First-principles data

r²SCAN + T-matrix and Boltzmann transport predicts that an interstitial H atom (H_{i}) in zinc blende AlP (-1 charge state, excluding phonon scattering by free carriers) (remark: this method missed its lab check on dopants that give free carriers; the defect's scattering is probably a little low) has a lattice thermal conductivity at 300 K for a defect concentration of 1 × 10¹⁷ cm⁻³ of 105 W/m-K, a lattice thermal conductivity (LTC) with 1 × 10^18 defects/cm^3 at T = 300 K of 102 W/m-K, a phonon thermal conductivity at 300 K and a defect density of 1 × 10¹⁹ cm⁻³ of 85.2 W/m-K, a lattice thermal conductivity at 300 K for a defect concentration of 1 × 10²⁰ cm⁻³ of 48.6 W/m-K and a κph (T = 300 K, n_def = 1 × 10²¹ cm⁻³) of 17.8 W/m-K.